Formula, Space group, System, Functional, Result
cesium lithium yttrium iodide Cs2LiYI6, No. 225, under uniaxial strain of +2% in the [110] direction, DFT-r2SCAN, volume 44 Å³ per atom
gadolinium yttrium lutetium oxide GdY3Lu4O12, No. 6, -, SevenNet-0 (machine-learned potential), lowest optical phonon frequency at Γ (imaginary shown as negative) -76.29 cm⁻¹